Crystal, Symmetry, Case, Functional, Remark, Result, lab value
BaCuScTe2Se, Cmcm, "Cu migration by the vacancy mechanism, charge: 1, path: the easiest", HSE06 on a learned potential's paths, -, migration barrier Em 1.04 eV, -
(10-11) La2RhAl3 surface, "P63/mmc, No. 194", "top layer La, then La and 2 Al", r2SCAN meta-GGA, -, workfunction 2.12 eV, -
Sr2Cr0.5Al0.5TaO6, "Fm-3m, No. 225", random solid solution, r2SCAN+U, "The cell didn't keep the structure that is given, since the atoms of one kind of site moved 0.14 Å together, so its values are those of a distorted form", ⟨Cr–O⟩ bond length 1.97 Å; ⟨Al–O⟩ bond length 1.92 Å, -
Cu2InAlTe4, "I-42m, No. 121", Mg(Cu), r2SCAN+rVV10 with HSE06 band edges, further charges may be stable, trap level Et − Ev (+/0) 1.17 eV; trap depth Ec − Et (+/0) 0.02 eV, -
SnVO2, "C2/m, No. 12", -, r2SCAN+U, -, V/N 13.6 A^3/atom, -
Hf3P2, "Pnma, No. 62", "V(Hf)[0], site 4c at 0.37 0.25 0.07, Hf-rich", r2SCAN meta-GGA, -, defect formation enthalpy ΔHf 2.16 eV, -
SrGaTaO5, C2/c, "N on O's site, site 8f at 0.1 0.2 0.6", HSE06 hybrid DFT, -, trap level Et − Ev (3+/2+) 1.25 eV; trap depth Ec − Et (3+/2+) 3.97 eV; trap level Et − Ev (0/−) 1.97 eV; trap depth Ec − Et (0/−) 3.25 eV, -
La3InO3, C2/m, "(001) surface, ending in La over O", r2SCAN meta-GGA, -, workfunction 3.08 eV, -
(010) Tutton salt Cs2Cr(SO4)2·6H2O surface, -, "top layer O, then H, from the bulk band edges", r2SCAN+U, -, valence band maximum below the vacuum level 4.10 eV, -
CuB0.5Fe0.5S2, I-42d, random alloy, r2SCAN meta-GGA, -, E_form -0.47 eV per atom, -
(001) CuAu-type copper indium sulfide surface, -, "top layer half a layer of Cu, then S, from the bulk band edges", HSE06 hybrid DFT, -, valence band maximum below the vacuum level 5.51 eV, CuInS2 (I-42d): ionisation energy 5.05 eV
IGZO, "P2/m, No. 10", "N(O)–Ga(Zn) pair, an ordered alloy", HSE06 hybrid DFT, Ga_Zn–N_O(+4) may not be converged; N_O(+5) may not be converged, "binding energy (Fermi level at the valence band maximum, energy released on pairing) -2.92 eV", -